Simulation summary

the gas-phase reaction TaCl3(OH)2 → TaCl2(OH)2 + Cl; a collision-limit estimate on ωB97M(2)//PBE0-D3(BJ) (remark: not checked against measurements); log₁₀ of the upper-bound high-pressure-limit rate coefficient in s⁻¹ at 200 °C -26.1; log₁₀ of the upper-bound high-pressure-limit rate coefficient in s⁻¹ at 300 °C -18.5; log₁₀ of the upper-bound high-pressure-limit rate coefficient in s⁻¹ at 400 °C -13.2
amorphous SiO2 of ordinary density, built by bond switching, one H2 molecule, at one cell's bottleneck, in a ring of 9 Si and 9 O atoms, centred 2.13 Å from the nearest atom of the undisturbed glass, closest contact H to O 2.24 Å, at the transition state; r2SCAN+rVV10 (remark: the glass is a bond-switching model); net molecular charge (Bader) 0.01 e; molecular bond length 0.738 Å; largest single-atom displacement of the glass network 0.29 Å; deformation energy of the glass 0.15 eV
bilayer of MoSSe (Se-Mo-S from the bottom) on WSe2 sliding from AbA BaB to AbA CbC stacking, sites labeled bottom to top, uppercase for anions and lowercase for cations, strained to the same lattice parameter; optB86b-vdW (remark: not checked against measurements); a-axis lattice constant 3.260 Å; change in the electrostatic potential step (top vacuum minus bottom vacuum) 9.9 mV; half the magnitude of the change in 2D out-of-plane polarization on switching 0.044 pC/m
GaF3(01-12) at its fivefold site, ligand transfer F* + BCl3 → Cl* + BFCl2, which hands Cl to a top Ga atom (originally bonded to 5 F), 2.01 nm² cell; transition-state theory on ωB97M-V//r2SCAN+rVV10 (remark: r2SCAN+rVV10 missed its lab check on barriers; a lower path may exist; the products lie above the transition state; the saddle may be that of another motion); log10 of the first-order rate constant in s⁻¹ for reaction of the adsorbed reactant at 150 °C 11.3; log10 of the first-order rate constant in s⁻¹ for reaction of the adsorbed reactant at 250 °C 11.7; log10 of the first-order rate constant in s⁻¹ for reaction of the adsorbed reactant at 350 °C 11.9
bare CoSi2(111), ending in a Si-Co-Si trilayer, Mo atom (bonded to 2 O and 2 Cl, and to 3 Co and 2 Si of the surface) of intact adsorbed MoO2Cl2, coverage 0.91 per nm²; r2SCAN ΔSCF on r2SCAN+rVV10 geometries (remark: not checked against measurements; partly dissociated, with a bond stretched by over 18%; less sure for a transition metal in a compound); work-function-corrected Mo 3d5/2 BE shift (adsorbate-free surface Φ added) relative to Mo coordinated by 2 O and 2 Cl in gas-phase MoO$_2$Cl$_2$ -5.75 eV; Mo 3d5/2 core-level shift in the initial-state approximation, referenced to Mo with 2 O and 2 Cl bonded neighbors in gaseous MoO$_2$Cl$_2$, with the pre-adsorption work function added -1.63 eV; final-state (screening) part of the Mo 3d5/2 shift (relative to Mo bonded to 2 O and 2 Cl in gaseous MoO2Cl2, after adding the adsorbate-free surface's work function) -4.12 eV
thermal ALD of Ir on Ir(111) from IrH(CO)4, then N2H4, doses: 10 Pa for 2 s then 100 Pa for 10 s, with 5 s purges; a mean-field microkinetic model on RPBE//rev-vdW-DF2 (worse than guessing on published processes) (remark: this model missed its lab check; the model has no sink for the precursor's carbon, so any that stays limits growth; unlimited, CVD-like growth from an endless supply of gas); net Ir loading per cycle at T = 100 °C 5.0 atoms/nm²; net Ir loading per cycle at T = 200 °C 2100 atoms/nm²; net Ir loading per cycle at T = 300 °C 120000 atoms/nm²; net Ir loading per cycle at T = 400 °C 120000 atoms/nm²
outward O diffusion at CoAl(110) (Al/Co termination), O coverage 10.3 atoms/nm² (7 per cell), most weakly bound atom moving from its most stable subsurface site (depth ≤ 2.15 Å) to its most stable surface site, the rest staying adsorbed; rev-vdW-DF2 (remark: not checked against measurements; metastable, as a structure with another adatom moved lies lower; magnetic, but relaxed without spin); overall classical barrier height (ZPE excluded) 0.08 eV; zero-point energy (ZPE) contribution to the activation barrier -0.01 eV; attempt frequency ν$_0$ (T = 300 °C) 6.2e+12 s⁻¹
the gas-phase dissociation RuF2Cl2 → RuFCl2 + F; r2SCAN-D4//ωB97X-D3(BJ) (remark: not checked against measurements; a ground state's spin is unsure); bond dissociation energy D_0 3.40 eV